DFT-PBEsol gives the (110) tetragonal Ta2V surface [I4/mmm] (11.2 Å thick) an electronic DOS in a window of about ±0.2 eV centered on the Fermi energy of 1.392 states/eV per atom.

DFT-PBE predicts that the (100) orthorhombic TiNiGe2 surface [Pmn21] (3.9 Å thick) has an electronic DOS in a window of about ±0.2 eV centered on the Fermi energy of 0.613 states/eV per atom.

DFT-r2SCAN predicts that the (001) cubic Ta2C surface [Fd-3m] (4.4 Å thick) has an electronic DOS in a window of about ±0.2 eV centered on the Fermi energy of 0.586 states/eV per atom.

DFT-PBE predicts that monoclinic W2Mo [C2/m] has an electronic DOS in a window of about ±0.2 eV centered on the Fermi energy of 0.512 states/eV per atom.

DFT-PBEsol predicts that the (110) L10 NiPd surface [P4/mmm] (5.7 Å thick) has an electronic DOS in a window of about ±0.2 eV centered on the Fermi energy of 1.747 states/eV per atom, a spin polarization near the Fermi level of -65.92 % and a max. atomic spin moment m_s of 0.892 μ_B.

DFT-r2SCAN gives the (10-10) hexagonal PdNiSi surface [P-62m] (5.3 Å thick) an electronic DOS in a window of about ±0.2 eV centered on the Fermi energy of 0.376 states/eV per atom.

DFT (LDA) predicts that the (11-20) rhombohedral AuAg3 surface [R-3m] (5.8 Å thick) (remark: doubtful) has an electronic DOS in a window of about ±0.2 eV centered on the Fermi energy of 0.413 states/eV per atom.

DFT-PBE gives cubic TaNbTc2 [Fm-3m] (remark: doubtful) an electronic DOS in a window of about ±0.2 eV centered on the Fermi energy of 0.325 states/eV per atom.